1. TiSnO4 (Cmmm): HSE calculated band-gap energy 3.4 eV
2. CaSiN2 (calcium silicon nitride) (I-42d): DFT-LDA formation energy per atom -1.6 eV per atom
3. ordered Sc0.5In0.5N (R-3m), +2.4% biaxial strain in the (0001) plane, other dimensions held: DD-RSH-CAM calculated band-gap energy 2.7 eV
4. Ba3Mg3SbAs2H3 (R3): N12 hole effective mass (harmonic mean over directions) 0.556 mₑ
5. TaW2B6 (R-3m): DFT-LDA density of states within about 0.2 eV of the Fermi energy 0.305 states/eV per atom
6. MnRhTe (F-43m): GGA-PBEsol unit-cell parameter a 6.060 angstrom, crystal density 8.519 g/cc, nearest-neighbor distance averaged over all atoms 2.624 angstrom
7. TiHfGe (P4/nmm): r²SCAN (remark: doubtful: the average over energy may be far from the value at the Fermi level itself, and can even change the other way) density of states within about 0.2 eV of the Fermi energy 0.781 states/eV per atom
8. TiV2Sn (Ama2): r²SCAN formation energy per atom -0.1 eV per atom
9. CaLa2Ru (R-3m): GGA-PBEsol (remark: without LO-TO splitting) ω_max(Γ) 137 cm⁻¹
10. ZrIr2Cu (P4/mmm): GGA-PBEsol density of states within about 0.2 eV of the Fermi energy 0.781 states/eV per atom, mean carrier speed at the Fermi energy 3.316 10⁵ m/s, isotropic shear modulus μ (Hill approximation) 109.5 GPa, modulus of elasticity (Hill average) 285.4 GPa, elastic tensor component C11 357.0 GPa, elastic tensor component C12 172.0 GPa
11. VMoIrCu (Pmmm): r²SCAN crystal density 12.36 g/cc, nearest-neighbor distance averaged over all atoms 2.634 angstrom, unit-cell parameter a 3.667 angstrom, lattice constant b 3.783 angstrom, cell length c 3.901 angstrom, mean distance between the copper site and the 12 closest atoms 2.676 angstrom
12. Cs2Ga2BiAsO (Cm): r²SCAN+rVV10 me* 0.26 mₑ